DFT-r2SCAN run on uranyl metavanadate [Pnma] finished: theoretical density = 4.21 g/cm3, energy relative to competing phases = -22 meV atom⁻¹, cohesive energy = 6.19 eV/atom; vs experiment: density = 4.43 g/cm³ (orthorhombic, experimental density)
DFT-r2SCAN run on NaOs3Si3Y [P4/nmm] finished: theoretical density = 8.99 g/cm3, energy relative to competing phases = 24 meV atom⁻¹, cohesive energy = 6.01 eV/atom, DOS at the Fermi level = 0.29 per eV per atom
DFT-r2SCAN run on AuBiO2 [P21/m] finished: theoretical density = 10.37 g/cm3, energy relative to competing phases = 49 meV atom⁻¹, cohesive energy = 3.66 eV/atom
DFT-r2SCAN run on Ti16B31C [P-6m2] finished: theoretical density = 4.55 g/cm3, energy relative to competing phases = 20 meV atom⁻¹, cohesive energy = 6.80 eV/atom, DOS at the Fermi level = 0.16 per eV per atom
r²SCAN+rVV10 run on Cl6Ga3Sb [P21] finished: theoretical density = 3.06 g/cm3, energy relative to competing phases = 49 meV atom⁻¹, cohesive energy = 3.06 eV/atom
r²SCAN+rVV10 run on Ca2ScSbN4 [P4122] finished: theoretical density = 4.93 g/cm3, cohesive energy = 4.92 eV/atom
r²SCAN+rVV10 run on aluminium thiophosphate [P-42c] finished: theoretical density = 2.15 g/cm3, energy relative to competing phases = -16 meV atom⁻¹, cohesive energy = 3.94 eV/atom
DFT-r2SCAN run on manganese mononitride [I4/mmm] finished: theoretical density = 5.17 g/cm3, cohesive energy = 4.41 eV/atom, DOS at the Fermi level = 0.332 per eV per atom
r²SCAN+U run on GaO8Ti3 [C2/m] finished: theoretical density = 4.52 g/cm3, energy relative to competing phases = 107 meV atom⁻¹, DOS at the Fermi level = 0.34 per eV per atom
r²SCAN+rVV10 run on In2SeSn [I-42d] finished: theoretical density = 5.45 g/cm3, energy relative to competing phases = 54 meV atom⁻¹, cohesive energy = 3.15 eV/atom
DFT-r2SCAN run on La15MoO16S8Se4 [Pmm2] finished: theoretical density = 5.54 g/cm3, energy relative to competing phases = 79 meV atom⁻¹, cohesive energy = 6.25 eV/atom
DFT-r2SCAN run on C9Ca2Ta4Zr4 [R-3m] finished: theoretical density = 8.31 g/cm3, energy relative to competing phases = 54 meV atom⁻¹, cohesive energy = 7.43 eV/atom, DOS at the Fermi level = 0.25 per eV per atom
DFT-r2SCAN run on NdO9Ta3 [Pmc21], NSP calculation finished: theoretical density = 7.71 g/cm3
r²SCAN+rVV10 run on GeSr4Te2 [Pbam] finished: theoretical density = 4.22 g/cm3, energy relative to competing phases = 69 meV atom⁻¹, cohesive energy = 3.79 eV/atom
r²SCAN+rVV10 run on InMgS4Sc [P-4m2] finished: theoretical density = 3.39 g/cm3, energy relative to competing phases = 9 meV atom⁻¹, cohesive energy = 4.54 eV/atom
DFT-r2SCAN run on Cs2MgGe [Cmcm] finished: theoretical density = 3.52 g/cm3, energy relative to competing phases = 59 meV atom⁻¹, cohesive energy = 1.89 eV/atom
DFT-r2SCAN run on KSbO3-type Bi3Mn3O11 finished: theoretical density = 8.54 g/cm3, energy relative to competing phases = -31 meV atom⁻¹, cohesive energy = 4.50 eV/atom
DFT-r2SCAN run on Ag20Bi3F31OTc [Cm] finished: theoretical density = 7.04 g/cm3, energy relative to competing phases = 35 meV atom⁻¹, cohesive energy = 3.32 eV/atom
DFT-r2SCAN run on GaSc3Si2TeZr [Cmcm] finished: theoretical density = 4.88 g/cm3, energy relative to competing phases = 26 meV atom⁻¹, cohesive energy = 4.98 eV/atom, DOS at the Fermi level = 0.54 per eV per atom
r²SCAN+rVV10 run on CaMgO6PbW [Pc] finished: theoretical density = 7.59 g/cm3, energy relative to competing phases = 17 meV atom⁻¹, cohesive energy = 5.85 eV/atom
DFT-r2SCAN run on γ-nickel finished: theoretical density = 9.26 g/cm3, energy relative to competing phases = 0 meV atom⁻¹, cohesive energy = 4.65 eV/atom, DOS at the Fermi level = 1.18 per eV per atom; vs experiment: density = 8906 kg/m³ (293 K, 99.9% pure), cohesive energy = 4.46 eV per atom
DFT-r2SCAN run on MoN24Ta3W12 [P-31m] finished: theoretical density = 11.94 g/cm3, energy relative to competing phases = -7 meV atom⁻¹, cohesive energy = 6.71 eV/atom, DOS at the Fermi level = 0.14 per eV per atom
DFT-r2SCAN run on BGe3Nb5 [I4/mcm] finished: theoretical density = 7.99 g/cm3, energy relative to competing phases = 308 meV atom⁻¹, cohesive energy = 5.88 eV/atom, DOS at the Fermi level = 0.49 per eV per atom
r²SCAN+U run on Ge2O6V [P42/mnm] finished: theoretical density = 5.69 g/cm3, energy relative to competing phases = -5 meV atom⁻¹
r²SCAN+rVV10 run on AuKTe [P63/mmc] finished: theoretical density = 6.63 g/cm3, energy relative to competing phases = -46 meV atom⁻¹, cohesive energy = 3.14 eV/atom, DOS at the Fermi level = 0.02 per eV per atom
DFT-r2SCAN run on Cd5Ga6O14 [Cmc21] finished: theoretical density = 6.07 g/cm3, energy relative to competing phases = 39 meV atom⁻¹, cohesive energy = 4.21 eV/atom
DFT-r2SCAN run on Ho2ScOs7B2 [R3m] finished: theoretical density = 15.67 g/cm3, energy relative to competing phases = 113 meV atom⁻¹, DOS at the Fermi level = 0.77 per eV per atom
DFT-PBEsol run on PdSi9 [R-3m] finished: theoretical density = 3.06 g/cm3, energy relative to competing phases = 56 meV atom⁻¹, DOS at the Fermi level = 0.15 per eV per atom
DFT-r2SCAN run on HgSc2Se4 [Fd-3m] finished: theoretical density = 5.58 g/cm3, energy relative to competing phases = 5 meV atom⁻¹, cohesive energy = 4.14 eV/atom
DFT-r2SCAN run on Mg23Nd6Si [Fm-3m] finished: theoretical density = 3.17 g/cm3, energy relative to competing phases = -8 meV atom⁻¹, DOS at the Fermi level = 0.61 per eV per atom
r²SCAN+rVV10 run on BNaO8Si3 [P21] finished: theoretical density = 2.67 g/cm3, energy relative to competing phases = 28 meV atom⁻¹, cohesive energy = 6.31 eV/atom; vs experiment: BNaO8Si3 (reedmergnerite, P-1): density = 2.77 g/cm³ (from X-ray cell)
DFT-r2SCAN run on Be3Ga2O18Si6 [P6/mcc] finished: theoretical density = 2.98 g/cm3, energy relative to competing phases = 4 meV atom⁻¹, cohesive energy = 6.17 eV/atom